Computed values

formula; space group; functional; result
Sc3PtAl3Si2; #189; r²SCAN; compression modulus 119 GPa
LaH2I; #164; r2SCAN+rVV10 shifted to the HSE06 gap; "long-wavelength index of refraction 2.29; ion-clamped dielectric constant 5.25; refractive index at 589 nm 2.41; static electronic birefringence 0.029; 589 nm birefringence 0.044; Abbe value 14"
C4H11NO2S; #31; r2SCAN + spin-orbit coupling; "hole-band spin splitting 0.00 meV; spin-orbit-induced spin splitting in the conduction band 0.00 meV"
Mg2Ag2Bi; #127; r²SCAN; "nearest-neighbour Ag–Ag distance 2.86 Å; Mg–Ag nearest-neighbor distance 2.87 Å; Ag–Bi nearest-neighbor distance 3.17 Å"